First-principles data

When a Cl atom (bonded to B) of intact adsorbed BCl3 on clean α-Al2O3(0001) (adsorbate coverage of 0.73 per nm²) is calculated with HSE06 ΔSCF on r²SCAN+rVV10 geometries (remark: its lab check passed, but had no case like this; at best metastable, as a reacted form is lower; a bond of the surface opens), the Cl 2p3/2 core-electron binding energy (CEBE) from the adsorbate-free substrate's vacuum level on a scale anchored to one measured line is 205.03 eV.

When a Cl atom (in Cl2H2MoO2; bonded to Mo) of the adsorbed product of the step O-MoCl3(OH)* + H2O → O-MoCl2(OH)2* + HCl (earlier: MoCl5 binds at O-H and loses Cl as HCl, then H2O replaces the grafted group's Cl with OH, releasing HCl) on α-cristobalite SiO2(101) with 4.9 single silanols per nm² (coverage 0.61 per nm²) is calculated with r²SCAN ΔSCF on r²SCAN+rVV10 geometries (remark: its lab check passed, but had no case like this; the product may have lower forms), the Cl 2p3/2 core-electron binding energy (CEBE) from the adsorbate-free substrate's vacuum level on a scale anchored to one measured line is 205.19 eV.

We ran RPBE ΔSCF on r²SCAN+rVV10 geometries on a Cl atom (bonded to Si; one of 4 alike) of intact adsorbed Si2Cl6 on adsorbate-free Ru (0001) facet (adsorbate coverage of 0.99 per nm²) (remark: its lab check passed, but had no case like this; at best metastable, as a reacted form is lower; a charge-transfer final state, so the main line may lie higher) and found that its Fermi-referenced Cl 2p3/2 XPS binding energy calibrated to a single measured peak is 200.34 eV.